Simulation summary

We ran r2SCAN+D3(BJ) on a 2D form of 1T-vanadium ditelluride (P-3m1, no. 164) (4 layers) and found that its average nearest-neighbour interatomic distance is 2.712 angstrom, its vertical height h between the lowest and highest atoms is 23.51 angstrom and its mean spacing of neighbouring layers is 6.699 angstrom.
We ran GGA-PBE on a (1 0 1)-oriented surface of tetragonal NiIn2 (I4/mcm, no. 140) (10.5 Å film) and found that its average nearest-neighbour interatomic distance is 2.646 angstrom, its distance between the top and bottom atomic planes of the slab is 9.189 angstrom and its minimum nearest-neighbour distance is 2.580 angstrom.
When a (1 0 0)-oriented surface of orthorhombic InAl2P2As (Imm2, no. 44) (8.0 Å film) is calculated with GGA-PBEsol, the average nearest-neighbour interatomic distance is 2.391 angstrom, the distance between the top and bottom atomic planes of the slab is 6.731 angstrom and the minimum nearest-neighbour distance is 2.328 angstrom.
We ran r²SCAN on a (0 0 1)-oriented surface of rock-salt tin monoselenide (9.0 Å film) and found that its average nearest-neighbour interatomic distance is 2.898 angstrom, its distance between the top and bottom atomic planes of the slab is 5.808 angstrom and its minimum nearest-neighbour distance is 2.891 angstrom.
We ran GGA-PBEsol on a (0 0 1)-oriented surface of monoclinic HfTiO4 (hafnium titanate) (P2/c, no. 13) (10.1 Å film) and found that its average nearest-neighbour interatomic distance is 1.940 angstrom, its distance between the top and bottom atomic planes of the slab is 8.511 angstrom and its minimum nearest-neighbour distance is 1.887 angstrom.
We ran r²SCAN on the (11-20) surface of CdZn2S2Se (P3m1) (3.9 Å film) and found that its average nearest-neighbour interatomic distance is 2.313 angstrom, its distance between the top and bottom atomic planes of the slab is 2.894 angstrom and its minimum nearest-neighbour distance is 2.246 angstrom.
We ran GGA-PBE on the (110) surface of zinc-blende AlP (F-43m) (15.6 Å film) and found that its average nearest-neighbour interatomic distance is 2.364 angstrom, its distance between the top and bottom atomic planes of the slab is 13.99 angstrom and its minimum nearest-neighbour distance is 2.332 angstrom.
When a (1 1 1)-oriented surface of body-centered cubic niobium metal (10.5 Å film) is calculated with GGA-PBE, the average nearest-neighbour interatomic distance is 2.735 angstrom, the distance between the top and bottom atomic planes of the slab is 8.894 angstrom and the minimum nearest-neighbour distance is 2.605 angstrom.
When a (0 0 1)-oriented surface of tetragonal Zr2N (P4_2/mnm, no. 136) (4.9 Å film) is calculated with GGA-PBEsol, the average nearest-neighbour interatomic distance is 2.120 angstrom, the distance between the top and bottom atomic planes of the slab is 3.140 angstrom and the minimum nearest-neighbour distance is 2.068 angstrom.
We ran GGA-PBE on the (100) surface of Na3Ag2Cl5 (C2/m) (17.2 Å film) and found that its average nearest-neighbour interatomic distance is 2.691 angstrom, its distance between the top and bottom atomic planes of the slab is 16.00 angstrom and its minimum nearest-neighbour distance is 2.499 angstrom.
When a (1 0 0)-oriented surface of tetragonal LaSbTe (P4/nmm, no. 129) (6.5 Å film) is calculated with GGA-PBEsol, the average nearest-neighbour interatomic distance is 3.110 angstrom, the distance between the top and bottom atomic planes of the slab is 4.402 angstrom and the minimum nearest-neighbour distance is 3.048 angstrom.
When a (11-20)-oriented surface of rhombohedral GeSiCSn (R3m, no. 160) (7.4 Å film) is calculated with GGA-PBEsol, the average nearest-neighbour interatomic distance is 2.052 angstrom, the distance between the top and bottom atomic planes of the slab is 6.771 angstrom and the minimum nearest-neighbour distance is 1.792 angstrom.
When a 2D form of trigonal HfSTe (P3m1, no. 156) (4 layers) is calculated with PBE+D3(BJ), the average nearest-neighbour interatomic distance is 2.648 angstrom, the vertical height h between the lowest and highest atoms is 22.00 angstrom and the mean spacing of neighbouring layers is 6.256 angstrom.
We ran LDA on a (100)-oriented film of IrPtSi2 (about 7 Å thick (on the ordered crystal's own axes), with Ru for the outermost Ir) and found that its average nearest-neighbour interatomic distance is 2.331 angstrom, its vertical height h between the lowest and highest atoms is 5.157 angstrom and its nearest-neighbor distance between a substituted site and the rest of the film is 2.281 angstrom.
We ran r²SCAN on a (1 1 0)-oriented surface of orthorhombic TiVGe4 (F222, no. 22) (4.2 Å film) and found that its average nearest-neighbour interatomic distance is 2.566 angstrom, its distance between the top and bottom atomic planes of the slab is 3.029 angstrom and its minimum nearest-neighbour distance is 2.519 angstrom.
We ran GGA-PBEsol on a (1 1 0)-oriented surface of orthorhombic Al3Sb2P (Cmc2_1, no. 36) (12.5 Å film) and found that its average nearest-neighbour interatomic distance is 2.445 angstrom, its distance between the top and bottom atomic planes of the slab is 10.96 angstrom and its minimum nearest-neighbour distance is 2.308 angstrom.